Relaxed structures from a DFT study of these cases:
- an O vacancy with added S near the interface of amorphous SiO2 on amorphous InGaZnO4
- an O vacancy near the interface of amorphous SiO2 on amorphous InGaZnO4

They can include metastable forms and reference structures, such as a clean host or a free molecule. Learned potentials proposed many of the starting structures, and made any amorphous part.

A periodic cell (Ga20In20O149SSi35Zn20, charge +2), relaxed in r2SCAN:
245
Lattice="11 0 0 0 11 0 0 0 26.3236" pbc="T T T"
Si 9.285 10.071 0.135
O 4.713 10.27 0.144
O 7.594 9.963 0.222
O 9.749 0.546 0.423
O 6.716 1.886 0.352
O 4.646 3.741 0.545
O 1.553 7.475 0.499
Zn 8.839 2.151 0.58
Zn 0.455 5.795 0.58
Ga 6.265 0.17 0.73
O 2.165 2.493 0.743
O 2.045 10.402 0.804
In 5.414 5.787 0.885
O 9.548 6.032 0.993
O 6.625 7.472 1.173
O 9.991 9.053 1.212
In 8.618 7.569 1.9
Ga 0.936 8.755 1.857
Zn 3.039 3.881 1.953
In 1.904 1.001 2.195
O 9.107 3.227 2.163
O 1.105 4.74 2.178
O 6.083 10.834 2.508
Zn 4.641 9.405 2.631
O 4.353 5.415 2.661
Ga 10.742 3.618 2.85
O 2.754 8.473 2.793
O 0.019 7.494 3.068
O 0.762 10.268 3.146
O 6.072 2.876 3.158
O 3.53 10.959 3.305
O 0.526 2.053 3.385
Zn 7.919 2.491 3.448
O 3.211 2.576 3.445
Zn 3.725 7.014 3.693
O 8.196 8.565 3.686
Ga 5.626 4.549 3.755
Zn 0.869 5.927 3.85
Zn 7.443 10.315 3.849
O 7.091 5.672 3.886
In 5.064 1.244 3.968
Ga 2.29 9.831 4.113
O 8.61 0.842 4.227
O 5.184 8.259 4.213
O 10.424 4.545 4.494
In 10.689 0.625 4.675
Zn 6.875 7.434 4.842
In 10.014 8.186 4.759
O 2.478 6.158 4.901
Ga 2.6 2.243 5.15
In 8.477 4.975 5.334
O 6.21 10.952 5.286
O 1.801 0.607 5.424
O 4.859 4.651 5.434
O 7.361 3.202 5.58
O 2.733 9.032 5.674
O 10.665 9.833 5.739
O 4.321 1.94 5.905
O 8.654 6.983 5.881
Zn 5.07 9.342 5.901
O 0.243 6.993 6.077
Ga 3.232 5.019 6.245
In 7.93 1.246 6.323
O 10.109 1.895 6.324
O 1.924 3.58 6.311
Zn 10.906 3.677 6.298
Ga 1.948 7.54 6.44
Ga 5.722 3.556 6.699
O 6.274 7.986 6.897
In 2.112 10.508 7.225
O 9.468 4.774 7.298
O 3.092 6.434 7.399
O 8.281 10.524 7.424
Ga 10.051 6.638 7.482
O 4.329 10.196 7.522
Ga 4.659 1.009 7.584
O 6.249 1.938 7.638
Zn 10.143 9.833 7.597
O 6.623 4.917 7.739
Ga 7.604 8.86 7.814
O 4.068 3.957 7.853
O 1.593 8.629 8.101
O 2.894 1.3 8.261
Zn 10.421 1.671 8.3
Zn 5.681 6.642 8.255
O 9.283 8.146 8.31
O 0.422 0.035 8.405
Ga 2.446 3.099 8.361
O 8.569 2.233 8.627
Ga 8.049 4.049 8.59
O 0.621 3.238 8.793
O 0.394 6.139 8.757
In 2.301 6.992 9.326
O 4.407 7.672 9.413
O 6.942 9.171 9.535
O 5.235 0.705 9.625
Ga 6.947 1.546 9.555
In 4.865 9.632 9.645
Zn 4.918 4.178 9.715
Ga 10.854 4.674 9.705
Zn 0.956 9.661 9.868
O 9.004 4.851 9.989
O 6.664 3.346 10.09
O 3.209 3.111 10.191
O 6.344 6.197 10.371
O 3.541 5.628 10.494
O 2.874 10.067 10.517
In 3.211 1.103 10.559
In 8.513 9.505 10.802
O 10.354 10.411 10.75
O 1.356 8.028 11.016
O 7.831 0.911 11.138
Ga 7.988 5.956 11.117
Ga 4.815 6.825 11.186
O 0.629 5.054 11.328
Zn 2.485 4.327 11.466
O 9.046 7.38 11.587
Ga 10.673 0.949 11.737
O 10.094 2.697 11.782
O 1.472 1.394 11.881
In 7.995 2.93 11.896
O 4.79 8.544 12.003
In 0.133 6.918 12.32
O 4.133 0.674 12.409
In 2.72 8.915 12.503
O 7.648 4.883 12.582
O 7.575 9.484 12.659
O 5.922 2.66 12.938
Zn 0.192 3.869 12.936
O 4.441 5.787 13.004
O 10.047 0.134 13.332
Zn 8.024 0.344 13.25
O 2.237 4.323 13.395
O 2.12 7.013 13.37
Si 5.138 1.352 13.534
Zn 8.483 7.965 13.506
Ga 5.782 9.305 13.475
In 2.412 1.034 13.701
In 5.954 4.542 13.743
O 10.276 5.468 13.708
O 10.383 8.431 13.655
Si 2.986 5.722 13.835
O 1.403 10.074 13.76
O 6.179 0.154 13.897
O 8.425 2.186 13.992
Si 10.8 9.916 14.125
O 6.584 7.807 14.306
O 4.034 9.445 14.43
O 4.101 1.766 14.689
O 0.018 2.844 15.001
Si 9.302 2.636 15.246
Si 9.69 5.536 15.216
O 3.332 5.756 15.412
O 8.577 6.742 15.356
S 0.962 1.578 15.547
O 6.285 5.383 15.503
O 8.933 4.154 15.628
Si 6.918 6.838 15.577
O 10.18 10.073 15.639
Si 3.951 9.775 16.026
O 10.929 5.768 16.199
O 9.332 1.564 16.432
O 5.257 10.584 16.44
O 2.625 10.703 16.435
O 7.774 10.606 16.705
Si 9.348 10.954 16.717
O 4.4 3.829 16.825
Si 3.526 5.184 16.915
O 6.468 7.538 16.95
O 3.955 8.48 16.98
O 6.22 1.838 17.247
Si 6.411 0.218 17.335
Si 2.337 1.024 17.334
O 2.042 4.879 17.522
Si 0.54 5.496 17.657
Si 4.941 2.676 17.804
Si 5.075 7.612 17.795
O 3.658 1.665 17.916
O 4.345 6.174 17.904
O 9.984 10.696 18.171
O 0.578 6.958 18.343
O 1.271 0.93 18.493
O 10.583 4.472 18.478
O 6.285 10.787 18.886
Si 10.813 0.656 19.172
O 5.57 8.246 19.203
O 9.983 2.029 19.324
O 5.331 3.252 19.258
O 2.562 8.108 19.677
Si 10.308 3.545 19.782
Si 1.141 7.335 19.798
Si 5.735 9.7 19.944
O 3.097 3.914 20.412
O 4.22 10.032 20.417
Si 4.693 3.889 20.599
O 1.358 5.956 20.593
O 0.126 8.317 20.585
O 0.103 10.953 20.57
O 0.642 3.441 20.671
O 9.112 4.132 20.715
O 5.15 5.43 20.804
Si 3.265 8.845 20.951
Si 1.768 4.489 21.104
O 6.632 9.724 21.275
Si 0.524 9.654 21.427
O 4.028 7.699 21.812
O 2.098 9.574 21.788
O 5.061 3.017 21.901
Si 4.966 6.408 22.081
Si 8.835 3.943 22.306
O 6.449 6.911 22.42
O 7.592 2.955 22.538
O 1.919 4.621 22.697
O 10.779 9.748 22.826
Si 6.691 10.339 22.797
O 6.029 0.816 22.856
O 8.845 7.995 22.858
Si 6.123 2.415 22.956
O 10.192 3.426 23.006
O 8.505 5.366 23.068
O 8.276 10.559 23.107
Si 7.806 6.839 23.247
O 4.35 5.518 23.312
Si 9.357 9.421 23.461
Si 2.907 5.02 23.898
O 6.019 9.361 23.87
O 5.755 2.905 24.463
Si 10.583 3.421 24.585
O 2.349 6.326 24.695
O 0.739 2.323 24.838
O 2.968 3.672 24.808
O 7.528 6.896 24.852
O 9.599 9.349 25.044
O 2.836 9.068 25.069
O 2.996 0.897 25.153
O 10.916 4.91 25.186
O 9.135 3.157 25.31
Si 2.247 2.344 25.445
In 8.715 5.254 25.632
Si 2.748 7.55 25.685
In 6.171 8.446 25.661
Si 3.129 10.444 25.912
Si 5.941 3.205 26.045
O 4.303 7.251 26.159
O 6.883 4.531 26.293

A periodic cell (Ga20In20O149SSi35Zn20, charge +1, net moment 1 μB), relaxed in r2SCAN:
245
Lattice="11 0 0 0 11 0 0 0 26.3236" pbc="T T T"
Si 9.333 10.097 0.099
O 4.741 10.281 0.123
O 7.638 9.973 0.167
O 6.73 1.895 0.396
O 9.769 0.562 0.48
O 1.573 7.469 0.508
Zn 8.842 2.158 0.625
O 4.656 3.751 0.578
Zn 0.47 5.791 0.576
Ga 6.295 0.16 0.727
O 2.174 2.498 0.741
O 2.074 10.408 0.812
In 5.429 5.798 0.919
O 9.565 6.026 1
O 10.027 9.04 1.148
O 6.658 7.476 1.162
In 8.654 7.586 1.89
Ga 0.951 8.757 1.863
Zn 3.029 3.888 1.967
In 1.901 1.01 2.199
O 9.073 3.258 2.19
O 1.095 4.748 2.188
O 6.085 10.814 2.498
O 4.332 5.427 2.673
Zn 4.641 9.405 2.665
O 2.744 8.478 2.813
Ga 10.718 3.64 2.862
O -0.001 7.509 3.068
O 0.754 10.271 3.143
O 6.036 2.872 3.17
O 3.527 10.957 3.314
O 0.491 2.056 3.354
O 3.176 2.569 3.448
Zn 7.889 2.515 3.478
Zn 3.704 7.019 3.725
O 8.193 8.578 3.662
Ga 5.593 4.545 3.774
O 7.053 5.667 3.898
Zn 0.849 5.943 3.863
Zn 7.436 10.32 3.858
In 5.052 1.235 3.994
Ga 2.275 9.848 4.133
O 8.586 0.858 4.236
O 5.166 8.258 4.243
O 10.399 4.57 4.499
In 10.671 0.638 4.66
Zn 6.865 7.446 4.849
In 9.995 8.201 4.768
O 2.452 6.166 4.922
Ga 2.574 2.244 5.162
O 6.197 10.934 5.281
O 1.775 0.598 5.41
O 4.809 4.626 5.439
In 8.44 4.989 5.362
O 7.335 3.202 5.581
O 2.681 9.037 5.696
O 10.581 9.867 5.752
O 4.276 1.921 5.914
O 8.622 7.001 5.856
Zn 5.063 9.351 5.943
O 0.219 7.023 6.096
In 7.948 1.269 6.34
O 10.13 1.912 6.303
O 1.9 3.587 6.312
Zn 10.892 3.704 6.304
Ga 3.2 5.023 6.269
Ga 1.922 7.55 6.487
Ga 5.689 3.561 6.719
O 6.251 7.995 6.929
In 2.05 10.52 7.244
O 9.473 4.814 7.3
O 3.034 6.421 7.437
Ga 10.034 6.668 7.501
O 4.275 10.189 7.545
O 8.201 10.566 7.507
Ga 4.563 1.007 7.625
O 6.185 1.887 7.598
Zn 10.073 9.87 7.62
O 6.629 4.965 7.66
O 4.055 3.955 7.873
Ga 7.556 8.875 7.873
O 1.581 8.646 8.15
O 2.807 1.308 8.262
Zn 10.408 1.707 8.31
Zn 5.69 6.65 8.319
O 9.251 8.168 8.288
O 0.363 0.044 8.424
Ga 2.424 3.105 8.394
O 8.542 2.269 8.489
Ga 8.012 4.079 8.574
O 0.596 3.285 8.801
O 0.372 6.194 8.8
Ga 6.88 1.508 9.399
In 2.298 7.018 9.386
O 4.39 7.663 9.448
O 6.893 9.133 9.593
O 5.116 0.729 9.653
Ga 10.803 4.719 9.697
In 4.809 9.637 9.703
Zn 4.879 4.183 9.777
O 6.652 3.343 9.913
Zn 0.935 9.65 9.916
O 8.963 4.873 9.983
O 3.185 3.117 10.208
O 6.303 6.148 10.419
O 3.489 5.631 10.556
O 2.837 10.115 10.602
In 3.127 1.135 10.714
O 10.384 10.404 10.825
O 7.755 0.788 10.881
In 8.429 9.699 10.854
O 1.369 8.038 11.094
Ga 7.949 5.915 11.211
Ga 4.791 6.803 11.272
O 0.524 5.031 11.383
Zn 2.36 4.33 11.454
O 9.901 2.568 11.637
In 7.86 2.803 11.716
O 9.011 7.344 11.666
Ga 10.743 0.918 11.843
O 1.433 1.654 11.972
O 4.747 8.568 12
O 5.896 2.512 12.379
In 0.126 6.976 12.403
O 7.602 4.713 12.577
O 3.812 0.853 12.732
In 2.683 9.023 12.654
O 7.541 9.5 12.731
Zn 10.719 3.909 12.776
O 4.558 5.798 13.046
O 9.9 0.079 13.328
Si 5.184 1.451 13.386
O 2.468 4.247 13.393
O 2.164 6.938 13.402
Zn 7.956 0.267 13.532
Zn 8.475 7.96 13.533
Ga 5.741 9.227 13.502
O 10.166 5.541 13.714
O 1.332 10.188 13.729
O 6.025 0.143 13.808
In 5.882 4.239 13.779
O 10.354 8.447 13.789
In 2.505 2.111 13.892
Si 3.11 5.705 13.869
O 8.045 2.152 14.141
Si 10.803 9.963 14.163
O 6.606 7.763 14.326
S 0.032 2.465 14.504
O 4.658 2.52 14.5
O 4.043 9.256 14.468
Si 9.053 2.597 15.305
Si 9.657 5.518 15.252
O 6.303 5.285 15.434
O 3.396 5.652 15.461
O 8.57 6.718 15.453
Si 6.905 6.741 15.569
O 8.889 4.144 15.679
O 10.307 10.266 15.698
O 2.171 2.114 15.906
Si 3.954 9.678 16.05
O 10.952 5.662 16.18
O 5.289 10.526 16.339
O 2.663 10.573 16.431
O 9.252 1.621 16.561
O 7.795 10.576 16.628
Si 9.353 10.998 16.777
O 4.394 3.731 16.993
Si 3.547 5.093 16.983
O 6.475 7.415 16.965
Si 2.417 1.046 17.093
O 4.02 8.418 17.05
Si 6.411 0.134 17.296
O 6.234 1.754 17.305
O 2.049 4.876 17.579
Si 0.539 5.45 17.661
Si 5.112 7.512 17.838
Si 4.921 2.525 17.909
O 3.714 1.441 17.995
O 4.366 6.091 17.968
O 1.136 1.046 18.063
O 0.535 6.93 18.319
O 9.91 10.696 18.252
O 10.583 4.448 18.506
O 6.3 10.63 18.826
Si 10.923 0.685 19.053
O 5.618 8.121 19.26
O 10.043 1.996 19.402
O 5.332 3.09 19.372
O 2.551 8.042 19.663
Si 10.342 3.521 19.815
Si 1.094 7.336 19.766
Si 5.748 9.606 19.939
O 3.13 4.061 20.405
O 4.232 9.931 20.418
O 0.489 10.985 20.378
O 0.1 8.376 20.506
Si 4.706 3.848 20.645
O 1.252 5.988 20.632
O 0.681 3.455 20.707
O 9.125 4.104 20.732
O 5.317 5.335 20.87
Si 3.276 8.743 20.942
Si 1.774 4.547 21.113
Si 0.595 9.692 21.329
O 6.639 9.713 21.275
O 4.053 7.586 21.776
O 2.115 9.429 21.83
O 4.948 2.986 21.989
Si 5.047 6.355 22.097
Si 8.817 3.94 22.313
O 7.524 3.012 22.548
O 6.499 6.941 22.452
O 10.723 9.927 22.64
O 1.958 4.661 22.704
Si 6.665 10.333 22.794
O 6.01 0.811 22.854
O 8.913 8.032 22.864
Si 6.079 2.409 22.985
O 10.156 3.386 23.027
O 8.548 5.386 23.067
O 8.237 10.578 23.129
O 4.416 5.499 23.349
Si 7.874 6.87 23.251
Si 9.394 9.499 23.404
Si 2.954 5.021 23.908
O 5.986 9.354 23.864
O 5.745 2.863 24.51
Si 10.582 3.412 24.596
O 2.392 6.322 24.712
O 0.749 2.323 24.838
O 2.987 3.668 24.812
O 7.604 6.934 24.859
O 9.726 9.478 24.977
O 2.851 9.067 25.08
O 3.003 0.898 25.151
O 10.924 4.907 25.179
O 9.146 3.154 25.349
Si 2.258 2.345 25.445
In 8.724 5.253 25.642
Si 2.773 7.552 25.7
In 6.19 8.445 25.651
Si 3.152 10.449 25.914
Si 5.945 3.205 26.077
O 4.326 7.263 26.183
O 6.88 4.545 26.284

A periodic cell (Ga20In20O149SSi35Zn20, charge +2), relaxed in HSE06:
245
Lattice="11 0 0 0 11 0 0 0 26.3236" pbc="T T T"
Si 9.264 10.071 0.11
O 4.69 10.304 0.132
O 7.576 9.968 0.226
O 9.73 0.544 0.362
O 6.696 1.897 0.363
Zn 8.838 2.154 0.541
O 4.641 3.763 0.543
O 1.569 7.485 0.517
Zn 0.449 5.814 0.57
Ga 6.239 0.176 0.716
O 2.162 2.485 0.739
O 2.042 10.409 0.812
In 5.411 5.795 0.888
O 9.546 6.046 1.009
O 6.672 7.443 1.123
O 9.985 9.073 1.194
Zn 3.041 3.877 1.949
In 8.634 7.599 1.888
Ga 0.946 8.779 1.862
O 9.126 3.208 2.144
In 1.893 1.007 2.196
O 1.092 4.743 2.177
O 6.057 10.85 2.498
Zn 4.608 9.44 2.65
O 4.372 5.433 2.669
O 2.741 8.498 2.816
Ga 10.74 3.621 2.854
O 0.015 7.523 3.074
O 0.756 10.292 3.139
O 6.064 2.887 3.198
O 3.504 10.984 3.331
O 0.523 2.056 3.395
Zn 7.915 2.497 3.412
O 3.199 2.586 3.449
Zn 3.713 7.031 3.702
O 8.196 8.576 3.675
Ga 5.618 4.561 3.781
Zn 0.86 5.939 3.833
Zn 7.432 10.335 3.831
O 7.082 5.671 3.927
In 5.048 1.257 3.971
Ga 2.261 9.855 4.133
O 8.599 0.863 4.223
O 5.175 8.278 4.213
O 10.403 4.552 4.495
In 10.67 0.642 4.681
Zn 6.871 7.448 4.827
In 10.003 8.191 4.758
O 2.461 6.17 4.907
Ga 2.585 2.239 5.147
O 6.2 10.976 5.27
O 1.776 0.613 5.438
In 8.478 4.995 5.355
O 4.84 4.656 5.454
O 7.356 3.239 5.616
O 2.71 9.045 5.686
O 10.665 9.838 5.708
O 4.296 1.931 5.9
O 8.656 7.001 5.89
Zn 5.074 9.364 5.899
O 0.226 7.024 6.096
Ga 3.206 5.021 6.248
In 7.898 1.273 6.304
O 10.08 1.911 6.327
O 1.91 3.579 6.303
Zn 10.89 3.688 6.303
Ga 1.932 7.551 6.448
Ga 5.721 3.583 6.718
O 6.284 8.011 6.896
In 2.11 10.519 7.233
O 9.453 4.804 7.324
O 8.298 10.534 7.328
O 3.033 6.42 7.411
Ga 10.04 6.666 7.496
O 4.328 10.221 7.52
Ga 4.647 1.035 7.583
O 6.23 1.962 7.642
Zn 10.145 9.856 7.565
O 6.607 4.925 7.785
Ga 7.605 8.91 7.785
O 4.039 3.944 7.851
O 1.601 8.648 8.116
O 2.883 1.299 8.266
Zn 10.394 1.68 8.297
Zn 5.745 6.676 8.283
O 9.264 8.177 8.334
O 0.415 0.046 8.4
Ga 2.421 3.09 8.356
Ga 8.034 4.048 8.621
O 8.539 2.235 8.664
O 0.599 3.264 8.775
O 0.38 6.187 8.784
In 2.318 7.02 9.33
O 4.428 7.688 9.404
O 6.952 9.257 9.497
O 5.224 0.725 9.634
Ga 6.921 1.583 9.61
In 4.868 9.653 9.618
Zn 4.88 4.136 9.697
Ga 10.861 4.705 9.699
Zn 0.946 9.668 9.874
O 9.017 4.811 10.025
O 6.636 3.383 10.122
O 3.158 3.097 10.192
O 6.429 6.315 10.394
O 3.595 5.638 10.476
O 2.89 10.046 10.498
In 3.176 1.09 10.562
O 10.284 10.373 10.707
In 8.543 9.304 10.768
O 1.36 8.025 11.041
O 7.809 1.001 11.2
Ga 8.014 5.905 11.158
Ga 4.855 6.843 11.171
O 0.637 5.056 11.33
Zn 2.514 4.373 11.45
O 9.095 7.324 11.619
Ga 10.623 0.873 11.752
O 1.433 1.223 11.85
O 10.113 2.642 11.934
In 8.016 2.921 11.983
O 4.783 8.534 12.003
O 4.071 0.676 12.405
In 0.175 6.912 12.373
In 2.735 8.922 12.489
O 7.63 4.848 12.618
O 7.542 9.422 12.594
Zn 0.266 3.882 12.947
O 5.879 2.642 13.042
O 4.484 5.84 13.017
Zn 7.953 0.285 13.175
O 9.978 0.008 13.308
O 2.305 4.387 13.361
O 2.147 7.049 13.39
Si 5.06 1.319 13.548
Zn 8.485 7.959 13.522
Ga 5.774 9.252 13.477
In 2.321 0.926 13.726
O 10.312 5.451 13.724
In 5.918 4.536 13.769
Si 3.03 5.768 13.842
O 10.367 8.377 13.765
O 1.363 10.035 13.787
O 6.116 0.115 13.857
O 8.415 2.067 14.082
Si 10.77 9.882 14.177
O 6.649 7.77 14.318
O 4.032 9.399 14.415
O 3.971 1.701 14.677
S 0.589 2.25 14.957
Si 9.755 5.484 15.241
Si 9.309 2.473 15.318
O 3.358 5.757 15.419
O 8.602 6.635 15.421
O 6.318 5.343 15.52
O 9.146 4.027 15.64
Si 6.952 6.794 15.601
O 10.254 10.159 15.708
Si 3.919 9.8 15.998
O 10.992 5.751 16.208
O 1.445 2.277 16.344
O 2.608 10.783 16.25
O 5.248 10.579 16.405
O 9.352 1.532 16.595
O 7.752 10.603 16.701
Si 9.328 10.91 16.816
O 4.371 3.826 16.855
Si 3.538 5.204 16.934
O 6.468 7.552 16.926
O 3.937 8.523 16.983
Si 2.257 1.064 17.211
O 6.16 1.828 17.244
Si 6.377 0.215 17.326
O 2.074 4.98 17.59
Si 0.549 5.508 17.695
Si 4.861 2.635 17.817
Si 5.075 7.647 17.771
O 3.583 1.63 17.893
O 4.384 6.201 17.883
O 9.881 10.601 18.286
O 1.241 0.66 18.36
O 0.487 6.968 18.383
O 10.612 4.449 18.484
O 6.248 10.792 18.875
Si 10.848 0.565 19.169
O 5.575 8.263 19.181
O 10.089 1.978 19.297
O 5.261 3.187 19.276
O 2.509 8.101 19.678
Si 10.345 3.495 19.769
Si 1.085 7.341 19.823
Si 5.71 9.707 19.938
O 4.193 10.004 20.416
O 3.094 3.969 20.47
Si 4.685 3.86 20.62
O 1.307 5.963 20.612
O 0.095 8.325 20.629
O 0.171 10.951 20.602
O 0.653 3.438 20.695
O 9.107 4.036 20.671
O 5.215 5.378 20.817
Si 3.248 8.81 20.943
Si 1.745 4.513 21.137
O 6.606 9.746 21.267
Si 0.54 9.647 21.467
O 4.025 7.646 21.76
O 2.107 9.515 21.833
O 5.041 2.978 21.916
Si 4.974 6.378 22.064
Si 8.824 3.919 22.263
O 6.432 6.924 22.43
O 7.577 2.947 22.534
O 1.875 4.658 22.729
O 8.845 7.995 22.821
Si 6.692 10.338 22.793
O 6.031 0.809 22.897
O 10.786 9.756 22.86
Si 6.118 2.406 22.968
O 10.174 3.425 22.994
O 8.504 5.368 22.954
O 8.28 10.553 23.076
Si 7.82 6.822 23.197
O 4.332 5.505 23.292
Si 9.348 9.411 23.443
Si 2.9 5.021 23.906
O 6.041 9.357 23.875
O 5.759 2.914 24.471
Si 10.561 3.457 24.568
O 2.375 6.317 24.737
O 2.958 3.665 24.803
O 7.563 6.864 24.808
O 0.711 2.362 24.852
O 9.54 9.317 25.031
O 2.946 0.895 25.138
O 2.828 9.07 25.079
O 10.883 4.946 25.169
O 9.118 3.2 25.3
Si 2.222 2.348 25.441
In 6.215 8.421 25.635
In 8.705 5.272 25.66
Si 2.763 7.56 25.703
Si 3.113 10.455 25.908
Si 5.934 3.218 26.049
O 4.32 7.275 26.175
O 6.874 4.54 26.306

A periodic cell (Ga20In20O149SSi35Zn20, charge +2), relaxed in HSE06:
245
Lattice="11 0 0 0 11 0 0 0 26.3236" pbc="T T T"
Si 9.298 10.075 0.098
O 4.731 10.288 0.069
O 7.609 9.962 0.209
O 6.707 1.888 0.344
O 9.757 0.544 0.394
Zn 8.842 2.146 0.523
O 4.657 3.747 0.54
O 1.576 7.47 0.502
Zn 0.447 5.799 0.554
Ga 6.258 0.162 0.706
O 2.17 2.463 0.723
O 2.093 10.396 0.803
In 5.417 5.781 0.89
O 9.541 6.04 0.969
O 6.648 7.449 1.119
O 10.013 9.051 1.161
In 8.626 7.601 1.827
Zn 3.029 3.856 1.937
Ga 0.954 8.746 1.856
O 9.106 3.209 2.124
In 1.904 0.983 2.185
O 1.083 4.72 2.155
O 6.046 10.816 2.482
O 4.343 5.405 2.656
Zn 4.617 9.402 2.683
Ga 10.732 3.595 2.826
O 2.756 8.468 2.816
O 0.027 7.495 3.06
O 0.762 10.261 3.117
O 6.038 2.837 3.201
O 3.504 10.949 3.346
O 0.5 2.022 3.354
Zn 7.893 2.47 3.367
O 3.17 2.553 3.437
O 8.191 8.574 3.604
Zn 3.702 6.996 3.719
Ga 5.578 4.514 3.768
O 7.048 5.612 3.849
Zn 0.857 5.907 3.82
Zn 7.434 10.32 3.813
In 5.037 1.214 3.993
Ga 2.251 9.824 4.131
O 8.576 0.861 4.209
O 5.17 8.24 4.256
O 10.401 4.519 4.468
In 10.649 0.622 4.649
Zn 6.878 7.412 4.748
In 9.974 8.152 4.724
O 2.443 6.139 4.914
Ga 2.551 2.207 5.138
In 8.463 4.965 5.278
O 6.215 10.939 5.274
O 1.733 0.582 5.43
O 4.814 4.619 5.447
O 7.333 3.229 5.639
O 2.647 9.018 5.693
O 10.557 9.828 5.671
O 8.584 6.965 5.77
O 4.249 1.883 5.89
Zn 5.108 9.329 5.95
O 0.193 7.003 6.085
In 7.892 1.254 6.304
O 10.07 1.879 6.309
O 1.882 3.552 6.293
Zn 10.867 3.658 6.284
Ga 3.187 4.991 6.259
Ga 1.902 7.52 6.459
Ga 5.707 3.581 6.728
O 6.274 8.019 6.991
In 2.051 10.491 7.241
O 9.438 4.81 7.264
O 3.006 6.393 7.42
Ga 10.054 6.63 7.506
Zn 10.095 9.821 7.533
O 4.275 10.197 7.521
O 8.246 10.576 7.467
Ga 4.56 1.018 7.585
O 6.167 1.924 7.622
O 4.006 3.908 7.846
O 6.567 4.909 7.813
Ga 7.59 8.911 7.881
O 1.572 8.62 8.133
O 9.257 8.136 8.239
O 2.801 1.273 8.261
Zn 10.35 1.65 8.294
Ga 2.374 3.064 8.351
Zn 5.768 6.685 8.358
O 0.342 10.993 8.418
O 8.496 2.277 8.578
Ga 8.066 4.089 8.55
O 0.553 3.232 8.772
O 0.385 6.138 8.794
In 2.307 6.995 9.346
O 4.387 7.699 9.448
Ga 6.831 1.623 9.475
O 5.118 0.734 9.617
O 6.91 9.248 9.589
In 4.806 9.665 9.636
Zn 4.848 4.15 9.697
Ga 10.848 4.668 9.725
Zn 0.872 9.63 9.899
O 9.003 4.847 9.966
O 6.572 3.353 10.146
O 3.102 3.092 10.183
O 6.423 6.313 10.404
O 3.602 5.623 10.499
In 3.16 1.121 10.636
O 2.801 10.102 10.575
In 8.338 9.896 10.877
O 10.314 10.443 10.854
O 7.679 0.922 11.011
O 1.352 7.999 11.048
Ga 8.028 5.906 11.163
Ga 4.861 6.855 11.2
O 0.616 4.982 11.367
Zn 2.51 4.362 11.482
O 9.113 7.248 11.732
O 9.974 2.604 11.838
Ga 10.667 0.915 11.893
In 7.888 2.808 11.944
O 4.805 8.594 11.993
O 1.429 1.458 12.076
In 0.152 6.873 12.38
O 4.085 0.689 12.466
In 2.727 8.919 12.503
O 7.64 4.774 12.573
O 7.63 9.551 12.784
Zn 0.171 3.757 12.905
O 4.545 5.92 13.023
O 5.907 2.635 13.069
O 2.436 4.382 13.38
O 2.162 7.043 13.382
O 10.06 0.087 13.495
Zn 8.527 7.951 13.485
Ga 5.78 9.268 13.502
Si 5.084 1.329 13.6
In 5.958 4.565 13.744
Zn 8.048 0.255 13.763
In 2.368 0.971 13.842
O 10.357 5.373 13.78
Si 3.084 5.791 13.842
O 10.437 8.393 13.784
O 1.421 10.079 13.834
O 6.118 0.128 13.948
O 8.455 2.122 14.172
O 6.625 7.788 14.314
Si 10.842 9.867 14.256
O 4.056 9.341 14.445
O 4.037 1.705 14.76
S 0.574 2.988 15.32
Si 9.728 5.522 15.259
O 8.606 6.706 15.342
Si 9.377 2.592 15.39
O 3.404 5.818 15.427
O 6.332 5.359 15.506
Si 6.96 6.813 15.576
O 1.394 1.563 15.702
O 9.015 4.127 15.717
O 10.313 10.088 15.798
Si 3.968 9.653 16.043
O 10.934 5.838 16.251
O 2.631 10.527 16.403
O 5.274 10.472 16.446
O 9.469 1.521 16.569
O 7.788 10.659 16.616
O 4.351 3.805 16.789
Si 9.373 10.917 16.833
Si 3.564 5.207 16.919
O 6.549 7.508 16.959
O 4.014 8.368 17.001
Si 2.216 0.922 17.1
O 6.107 1.776 17.232
Si 6.397 0.178 17.315
O 2.079 4.995 17.549
O 3.483 1.632 17.747
Si 0.554 5.53 17.696
Si 4.796 2.599 17.752
Si 5.162 7.547 17.813
O 4.463 6.102 17.928
O 1.087 0.875 18.2
O 9.826 10.632 18.345
O 0.517 6.976 18.406
O 10.631 4.454 18.486
O 6.343 10.726 18.859
Si 10.808 0.639 19.163
O 5.161 3.133 19.23
O 5.646 8.195 19.214
O 10.003 2.017 19.371
O 2.546 8.072 19.691
Si 10.328 3.539 19.791
Si 1.101 7.356 19.845
Si 5.776 9.66 19.931
O 4.25 9.971 20.38
O 0.319 0.009 20.532
O 3.077 4.03 20.456
Si 4.663 3.847 20.588
O 0.124 8.388 20.603
O 0.648 3.451 20.696
O 9.112 4.131 20.69
O 1.262 5.992 20.673
O 5.253 5.344 20.802
Si 3.297 8.795 20.939
Si 1.73 4.532 21.151
O 6.657 9.727 21.265
Si 0.601 9.701 21.433
O 4.069 7.629 21.756
O 2.16 9.524 21.82
O 5.016 2.953 21.879
Si 5.011 6.349 22.049
Si 8.823 3.956 22.277
O 6.47 6.895 22.416
O 7.55 3.008 22.51
O 1.88 4.632 22.74
O 8.875 8.024 22.818
O 10.801 9.835 22.797
Si 6.719 10.344 22.782
O 6.054 0.814 22.852
Si 6.107 2.412 22.938
O 10.166 3.41 22.982
O 8.545 5.391 23.024
O 8.3 10.583 23.072
Si 7.847 6.858 23.212
O 4.35 5.48 23.271
Si 9.386 9.452 23.419
Si 2.919 5.006 23.901
O 6.067 9.358 23.854
O 5.747 2.892 24.45
Si 10.574 3.441 24.553
O 2.391 6.309 24.718
O 0.728 2.346 24.824
O 2.978 3.654 24.802
O 7.58 6.913 24.818
O 9.611 9.369 25.002
O 2.963 0.883 25.114
O 2.84 9.056 25.061
O 10.898 4.926 25.153
O 9.13 3.183 25.282
Si 2.236 2.332 25.425
In 8.709 5.263 25.615
In 6.189 8.435 25.631
Si 2.771 7.548 25.691
Si 3.14 10.443 25.884
Si 5.939 3.207 26.026
O 4.324 7.258 26.165
O 6.872 4.54 26.255
